Simulation summary

Q: What does DFT-HSE06 give for interstitial O in monoclinic ZrO2 (space group P21/c) (charge +1, spin 1/2, about C1 symmetry, nucleus: Zr with 7 O at 2.07 to 2.27 Å, 3.25 Å from the atom with the most spin) (remark: this charge is never the stable one; the isotropic part is numerically unsure by about 3 MHz; the isotropic part lacks core polarization)?
A: The isotropic ⁹¹Zr hyperfine coupling a is 2.91 MHz.